| Formula | Space group | System | Functional | Quadrupole coupling eQVzz/h of ⁶⁹Ga [MHz] | Net spin on the atom (in its Voronoi cell) [electrons] |
|---|---|---|---|---|---|
| wurtzite gallium nitride | P6_3mc | Mn_Ga-F_i associate, charge 0, spin 3/2, about Cs symmetry, nucleus: Ga with 4 N at 1.94 to 1.98 Å, 3.22 Å from the atom with the most spin | r2SCAN on HSE06 geometries | 8.60 | 0.011 |
| monoclinic gallium oxide | - | point defect Nb_Ga, charge +1, spin 1/2, on the Ga site with 6 O at a mean 2.00 Å, about Cs symmetry, nucleus: Ga with 4 O at 1.82 to 1.85 Å, 3.35 Å from the atom with the most spin, mean of 2 alike | PBEsol on HSE06 geometries | 16.4 | 0.005 |